## Ga3Al2N3P2 in R3m, (11-20) surface, 5.1 Å film
DFT-PBEsol results
surface energy: 0.95 J/m²

## Hf2TiVN4 in R-3m, No. 166, (11-20) face, 4.6 Å film
DFT-HSE06 results
remark: doubtful: it includes the strain energy of another functional's geometry
surface energy: 2.83 J/m²

## PtBi2Se in R-3m, No. 166, (11-20) face, 4.0 Å film
HISS results
remark: doubtful: it includes the strain energy of another functional's geometry
surface energy: 0.25 J/m²

## TiCo5 in Cmmm, No. 65, (100) face, 3.5 Å film
optB88-vdW results
remark: doubtful: it includes the strain energy of another functional's geometry
surface energy: 2.90 J/m²